{"compound": "KAgMgBr4", "space_group": "P21/m", "method": "r2SCAN+rVV10", "effective mass of electrons [m_e]": 0.36}
{"compound": "Ni2Pt", "space_group": "No. 12", "method": "r2SCAN", "mean Bader effective charge Q_B of Ni [e]": 0.29, "mean Bader effective charge Q_B of Pt [e]": -0.57}
{"compound": "Sr2Rh4Sb3", "space_group": "Cmce", "method": "r2SCAN", "reflectance (λ = 450 nm) [%]": 40, "reflectance (λ = 550 nm) [%]": 50, "reflectance (λ = 633 nm) [%]": 50, "reflectance (λ = 650 nm) [%]": 50}
{"compound": "Ca2CoPoO6", "space_group": "P21/c", "method": "r2SCAN+U", "hole effective mass along [010] [m_e]": 2.0, "hole eff. mass (16° from c) [m_e]": 2.3, "hole effective mass at 16° from the normal to the bc plane [m_e]": 2.6}
{"compound": "BaCdSiSe4", "space_group": "No. 40", "method": "r2SCAN+rVV10", "distance between the nearest silicon and selenium atoms [angstrom]": 2.25, "distance between the nearest cadmium and selenium atoms [angstrom]": 2.57, "distance between the nearest barium and selenium atoms [angstrom]": 3.31}
{"compound": "NiV2S6", "space_group": "No. 12", "method": "r2SCAN+rVV10", "imaginary part of the interband dielectric function at 3 eV": 11, "imaginary part of the interband dielectric function at 5 eV": 8.6}
{"compound": "Y2TiIr4Si3", "space_group": "P-4m2", "method": "r2SCAN", "mean Bader atomic volume of yttrium [Å3]": 14.5, "mean Bader atomic volume of titanium [Å3]": 10.0, "mean Bader atomic volume of iridium [Å3]": 23.9, "mean Bader atomic volume of silicon [Å3]": 11.9}
{"compound": "LiTlSnBr6", "space_group": "P-31c", "method": "HSE06", "calculated minimum direct band gap [eV]": 2.34, "calculated E_g^SOC [eV]": 2.17, "calculated SOC-corrected minimum direct gap [eV]": 2.29}
{"compound": "MgTa5Ir6", "space_group": "Immm", "method": "r2SCAN", "imaginary part of the interband dielectric function at 3 eV": 23, "imaginary part of the interband dielectric function at 5 eV": 15}
{"compound": "CaCoSnO4", "space_group": "No. 74", "method": "r2SCAN+U", "mean Bader atomic volume of calcium [Å3]": 13.5, "mean Bader atomic volume of cobalt [Å3]": 10.2, "mean Bader atomic volume of tin [Å3]": 10.1, "mean Bader atomic volume of oxygen [Å3]": 14.6}
{"compound": "Sc4ZnGeC2", "space_group": "No. 187", "method": "r2SCAN", "heat of formation [eV/atom]": -0.60}
{"compound": "SrCaLaBiO6", "space_group": "No. 118", "method": "r2SCAN", "effective mass of electrons [m_e]": 0.62}